Calculated properties

We ran hybrid DFT (HSE06) on MoLi₂KF₆ (No. 5) and found that its calculated E_gap is 4.52 eV.

We ran DFT (r2SCAN) on Hg₂MgTl₃F₉ (No. 164) and found that its per-atom electron population of the occupied Tl(6s) states is 1.9, its thallium 6s band centre (filled states only, valence band top at zero) is -2.07 eV, its per-atom electron population of the occupied Tl(6p) states is 0.4, its thallium 6p band centre (filled states only, valence band top at zero) is -2.82 eV, its per-atom electron population of the occupied Hg(5d) states is 9.9 and its mercury 5d band centre (filled states only, valence band top at zero) is -3.93 eV.